DFT results

When the (110) face of Mo carrying half a monolayer of O adatoms in threefold hollows with 2×1 periodicity, following adsorptive uptake of 21.5 F per nm² (1.12 nm² surface cell) is calculated with r2SCAN+rVV10 (remark: a rebuilt layer, which a real surface needn't reach), the mean Bader charge before the modification (surface Mo bonded to 1 F of the added atoms) is 0.62 e, the mean Bader charge after the modification (surface Mo bonded to 1 F of the added atoms) is 0.85 e, the mean length of the intact back bonds to Mo, O before the modification (surface Mo bonded to 1 F of the added atoms) is 2.557 Å and the mean length of the intact back bonds to Mo, O after the modification (surface Mo bonded to 1 F of the added atoms) is 2.577 Å.

When hydroxylated monoclinic HfO2(-111), with 2.3 terminal OH and 2.3 bridging OH per nm², after adsorbing 1.5 HCl per nm² (1.31 nm² cell) is calculated with r2SCAN+rVV10, the mean Bader charge before the modification (surface O bonded to 1 H of the added atoms) is -1.25 e and the mean Bader charge after the modification (surface O bonded to 1 H of the added atoms) is -1.24 e.

We ran r2SCAN+rVV10 on rearranged amorphous SiO2 with free OH groups after adsorption of 0.7 HCl/nm² (1.45 nm² surface cell) (remark: a rebuilt layer, which a real surface needn't reach; one patch of a glass that a learned potential made) and found that its mean Bader charge before the modification (surface O bonded to 1 H of the added atoms) is -1.66 e, its mean Bader charge after the modification (surface O bonded to 1 H of the added atoms) is -1.45 e, its mean length of the intact back bonds to Si before the modification (surface O bonded to 1 H of the added atoms) is 1.668 Å and its mean length of the intact back bonds to Si after the modification (surface O bonded to 1 H of the added atoms) is 1.636 Å.

We ran r2SCAN+rVV10 on Si(111), with one H on each top Si atom, after adsorbing 3.5 HF per nm² (1.15 nm² cell) (remark: a rebuilt layer, which a real surface needn't reach) and found that its mean Bader charge before the modification (lifted surface Si bonded to 3 F of the added atoms) is 0.67 e and its mean Bader charge after the modification (lifted surface Si bonded to 3 F of the added atoms) is 2.10 e.

When initially bare Si0.5Ge0.5(100), with buckled dimers (p(2×2)), after adsorbing 16.3 F per nm² (1.23 nm² surface cell) is calculated with r2SCAN+rVV10 (remark: a rebuilt layer, which a real surface needn't reach; one random arrangement of the alloy), the mean Bader charge before the modification (surface Si bonded to 2 F of the added atoms) is 0.12 e, the mean Bader charge after the modification (surface Si bonded to 2 F of the added atoms) is 1.80 e, the mean length of the intact back bonds to Ge, Si before the modification (surface Si bonded to 2 F of the added atoms) is 2.396 Å and the mean length of the intact back bonds to Ge, Si after the modification (surface Si bonded to 2 F of the added atoms) is 2.366 Å.

We ran r2SCAN+rVV10 on anatase TiO2 (001), hydroxylated with 4.7 terminal OH per nm², at a HF coverage of 6.2 per nm² (1.28 nm² surface cell) (remark: a rebuilt layer, which a real surface needn't reach) and found that its mean Bader charge before the modification (surface O bonded to 1 H of the added atoms) is -1.15 e, its mean Bader charge after the modification (surface O bonded to 1 H of the added atoms) is -1.21 e, its mean length of the intact back bonds to Ti before the modification (surface O bonded to 1 H of the added atoms) is 1.802 Å and its mean length of the intact back bonds to Ti after the modification (surface O bonded to 1 H of the added atoms) is 2.146 Å.

When NH2/NH-terminated a-Si3N4 with 3.4 HF/nm² adsorbed (rearranged structure) (1.16 nm² surface cell) is calculated with r2SCAN+rVV10 (remark: a rebuilt layer, which a real surface needn't reach; one patch of a glass that a learned potential made), the mean Bader charge before the modification (lifted surface N bonded to 1 H of the added atoms) is -2.40 e, the mean Bader charge after the modification (lifted surface N bonded to 1 H of the added atoms) is -2.04 e, the mean length of the intact back bonds to Si before the modification (lifted surface N bonded to 1 H of the added atoms) is 1.721 Å and the mean length of the intact back bonds to Si after the modification (lifted surface N bonded to 1 H of the added atoms) is 1.698 Å.

We ran r2SCAN+rVV10 on initially clean NiAl(110) after adsorption of 4.3 F atoms per nm² (0.92 nm² surface cell) (remark: a rebuilt layer, which a real surface needn't reach) and found that its mean Bader charge before the modification (surface Ni bonded to 1 F of the added atoms) is -1.81 e, its mean Bader charge after the modification (surface Ni bonded to 1 F of the added atoms) is -1.47 e, its mean length of the intact back bonds to Al before the modification (surface Ni bonded to 1 F of the added atoms) is 2.448 Å and its mean length of the intact back bonds to Al after the modification (surface Ni bonded to 1 F of the added atoms) is 2.493 Å.

When Br-substituted a-InGaZnO4 (initially bare, 3.4 O nm⁻² replaced, 2 Br for each) (1.16 nm² surface cell) is calculated with r2SCAN+rVV10 (remark: a rebuilt layer, which a real surface needn't reach; one patch of a glass that a learned potential made), the mean Bader charge before the modification (surface Zn bonded to 1 Br of the added atoms) is 1.30 e, the mean Bader charge after the modification (surface Zn bonded to 1 Br of the added atoms) is 1.26 e, the mean length of the intact back bonds to O before the modification (surface Zn bonded to 1 Br of the added atoms) is 1.981 Å and the mean length of the intact back bonds to O after the modification (surface Zn bonded to 1 Br of the added atoms) is 1.944 Å.

When 4H-SiC(0001), with one H on each top Si atom, after adsorbing 2.0 HCl per nm² (0.98 nm² cell) is calculated with r2SCAN+rVV10 (remark: a rebuilt layer, which a real surface needn't reach; on the hexagonally stacked one of this polytype's two terraces), the mean Bader charge before the modification (lifted surface Si bonded to 1 H of the added atoms) is 2.87 e and the mean Bader charge after the modification (lifted surface Si bonded to 1 H of the added atoms) is 2.08 e.

We ran r2SCAN+rVV10 on a rearranged form of bare β-Ga2O3(010), after adsorbing 10.2 HCl per nm² (1.37 nm² cell) (remark: a rebuilt layer, which a real surface needn't reach) and found that its mean Bader charge before the modification (surface Ga bonded to 1 Cl of the added atoms) is 1.96 e, its mean Bader charge after the modification (surface Ga bonded to 1 Cl of the added atoms) is 2.00 e, its mean length of the intact back bonds to O before the modification (surface Ga bonded to 1 Cl of the added atoms) is 1.954 Å and its mean length of the intact back bonds to O after the modification (surface Ga bonded to 1 Cl of the added atoms) is 1.976 Å.

We ran r2SCAN+rVV10 on the clean Ru(10-10) surface after uptake of 26.2 O atoms/nm² (0.92 nm² surface cell) (remark: a rebuilt layer, which a real surface needn't reach; r2SCAN+rVV10's magnetism here may be an artefact) and found that its mean Bader charge before the modification (lifted surface Ru bonded to 5 O of the added atoms) is -0.04 e, its mean Bader charge after the modification (lifted surface Ru bonded to 5 O of the added atoms) is 1.72 e, its mean length of the intact back bonds to Ru before the modification (lifted surface Ru bonded to 5 O of the added atoms) is 2.608 Å and its mean length of the intact back bonds to Ru after the modification (lifted surface Ru bonded to 5 O of the added atoms) is 3.105 Å.

When initially bare Pd(110), after adsorbing 18.7 Cl per nm² (0.86 nm² cell) is calculated with r2SCAN+rVV10 (remark: a rebuilt layer, which a real surface needn't reach; its electronic state is in doubt; r2SCAN+rVV10's magnetism here may be an artefact), the mean Bader charge before the modification (surface Pd bonded to 1 Cl of the added atoms) is 0.00 e, the mean Bader charge after the modification (surface Pd bonded to 1 Cl of the added atoms) is 0.12 e, the mean length of the intact back bonds to Pd before the modification (surface Pd bonded to 1 Cl of the added atoms) is 2.770 Å and the mean length of the intact back bonds to Pd after the modification (surface Pd bonded to 1 Cl of the added atoms) is 2.723 Å.

We ran r2SCAN+rVV10 on the clean Cu(111) surface after uptake of 6.1 N atoms/nm² (0.66 nm² surface cell) (remark: a rebuilt layer, which a real surface needn't reach) and found that its mean Bader charge before the modification (surface Cu bonded to 1 N of the added atoms) is -0.01 e, its mean Bader charge after the modification (surface Cu bonded to 1 N of the added atoms) is 0.21 e, its mean length of the intact back bonds to Cu before the modification (surface Cu bonded to 1 N of the added atoms) is 2.513 Å and its mean length of the intact back bonds to Cu after the modification (surface Cu bonded to 1 N of the added atoms) is 2.552 Å.

When a rearranged fluorinated (-111)-oriented monoclinic ZrO2 surface with F, after adsorption of 1.5 × 10¹⁴ HF molecules/cm² (1.33 nm² surface cell) is calculated with r2SCAN+rVV10, the mean Bader charge before the modification (surface Zr bonded to 1 F of the added atoms) is 2.79 e, the mean Bader charge after the modification (surface Zr bonded to 1 F of the added atoms) is 2.81 e, the mean length of the intact back bonds to F, O before the modification (surface Zr bonded to 1 F of the added atoms) is 2.149 Å and the mean length of the intact back bonds to F, O after the modification (surface Zr bonded to 1 F of the added atoms) is 2.185 Å.

When the initially bare NiSi(010) surface (Pnma, shortest axis b) at an adsorbed F coverage of 10.6 nm⁻² (1.13 nm² surface cell) is calculated with r2SCAN+rVV10 (remark: a rebuilt layer, which a real surface needn't reach; the starting surface has a lower form), the mean Bader charge before the modification (lifted surface Si bonded to 3 F of the added atoms) is 0.28 e, the mean Bader charge after the modification (lifted surface Si bonded to 3 F of the added atoms) is 2.52 e, the mean length of the intact back bonds to Ni before the modification (lifted surface Si bonded to 3 F of the added atoms) is 2.343 Å and the mean length of the intact back bonds to Ni after the modification (lifted surface Si bonded to 3 F of the added atoms) is 2.221 Å.

When initially bare Rh(100), after adsorbing 27.9 O per nm² (1.15 nm² cell) is calculated with r2SCAN+rVV10 (remark: a rebuilt layer, which a real surface needn't reach; its electronic state is in doubt), the mean Bader charge before the modification (surface Rh bonded to 6 O of the added atoms) is -0.04 e, the mean Bader charge after the modification (surface Rh bonded to 6 O of the added atoms) is 1.43 e, the mean length of the intact back bonds to Rh before the modification (surface Rh bonded to 6 O of the added atoms) is 2.675 Å and the mean length of the intact back bonds to Rh after the modification (surface Rh bonded to 6 O of the added atoms) is 2.859 Å.

When fluorinated bixbyite In2O3(111) with 3.4 bridging F/nm², after substituting 2 F for each of 3.4 O/nm² (1.78 nm² surface cell) is calculated with r2SCAN+rVV10 (remark: a rebuilt layer, which a real surface needn't reach), the mean Bader charge before the modification (surface In bonded to 2 F of the added atoms) is 1.96 e, the mean Bader charge after the modification (surface In bonded to 2 F of the added atoms) is 2.05 e, the mean length of the intact back bonds to F, O before the modification (surface In bonded to 2 F of the added atoms) is 2.189 Å and the mean length of the intact back bonds to F, O after the modification (surface In bonded to 2 F of the added atoms) is 2.179 Å.

We ran r2SCAN+rVV10 on an AlN(10-10) slab with 2.2 HCl per nm² adsorbed on its originally bare surface (0.93 nm² surface cell) and found that its mean Bader charge before the modification (surface Al bonded to 1 Cl of the added atoms) is 2.43 e, its mean Bader charge after the modification (surface Al bonded to 1 Cl of the added atoms) is 2.50 e, its mean length of the intact back bonds to N before the modification (surface Al bonded to 1 Cl of the added atoms) is 1.810 Å and its mean length of the intact back bonds to N after the modification (surface Al bonded to 1 Cl of the added atoms) is 1.876 Å.

When the clean Ir(111) surface after uptake of 11.8 H atoms/nm² (0.76 nm² surface cell) is calculated with r2SCAN+rVV10, the mean Bader charge before the modification (surface Ir bonded to 1 H of the added atoms) is -0.07 e, the mean Bader charge after the modification (surface Ir bonded to 1 H of the added atoms) is 0.02 e, the mean length of the intact back bonds to Ir before the modification (surface Ir bonded to 1 H of the added atoms) is 2.699 Å and the mean length of the intact back bonds to Ir after the modification (surface Ir bonded to 1 H of the added atoms) is 2.699 Å.

When MgO(100), initially unterminated, after 2.8 O/nm² were exchanged for 2 Br each (1.41 nm² surface cell) is calculated with r2SCAN+rVV10 (remark: a rebuilt layer, which a real surface needn't reach), the mean Bader charge before the modification (lifted surface Mg bonded to 3 Br of the added atoms) is 1.74 e and the mean Bader charge after the modification (lifted surface Mg bonded to 3 Br of the added atoms) is 1.69 e.

When initially bare Al(111), after adsorbing 10.9 S per nm² (0.83 nm² cell) is calculated with r2SCAN+rVV10 (remark: a rebuilt layer, which a real surface needn't reach), the mean Bader charge before the modification (lifted surface Al bonded to 3 S of the added atoms) is 0.01 e, the mean length of the intact back bonds to Al before the modification (lifted surface Al bonded to 3 S of the added atoms) is 2.820 Å and the mean length of the intact back bonds to Al after the modification (lifted surface Al bonded to 3 S of the added atoms) is 2.576 Å.

When the clean W(110) surface after uptake of 7.1 H atoms/nm² (0.85 nm² surface cell) is calculated with r2SCAN+rVV10, the mean Bader charge before the modification (surface W bonded to 1 H of the added atoms) is -0.07 e, the mean Bader charge after the modification (surface W bonded to 1 H of the added atoms) is 0.11 e, the mean length of the intact back bonds to W before the modification (surface W bonded to 1 H of the added atoms) is 2.717 Å and the mean length of the intact back bonds to W after the modification (surface W bonded to 1 H of the added atoms) is 2.718 Å.

When a rearranged form of bare C54-TiSi2(001), after adsorbing 7.7 Cl per nm² (1.57 nm² surface cell) is calculated with r2SCAN+rVV10 (remark: a rebuilt layer, which a real surface needn't reach), the mean Bader charge before the modification (surface Si bonded to 1 Cl of the added atoms) is -0.60 e, the mean Bader charge after the modification (surface Si bonded to 1 Cl of the added atoms) is -0.04 e, the mean length of the intact back bonds to Si, Ti before the modification (surface Si bonded to 1 Cl of the added atoms) is 2.599 Å and the mean length of the intact back bonds to Si, Ti after the modification (surface Si bonded to 1 Cl of the added atoms) is 2.673 Å.